Crystal; Case; Method; Remark; Quadrupole coupling C_Q of ⁶⁷Zn [MHz]; Field-gradient asymmetry η
amorphous InGaZnO4; "Zn atom (bonded to 5 O; 3.00 Å from the defect) at interstitial H (charge -1; as H on metal; nearest metals In at 1.8 Å, In at 2.0 Å, Ga at 2.7 Å, Zn at 2.7 Å and Zn at 3.0 Å)"; r²SCAN; "such values missed their lab check; a learned potential made the glass; usually not the lowest form at this charge; includes a lasting rearrangement of the glass"; 29.7; 0.61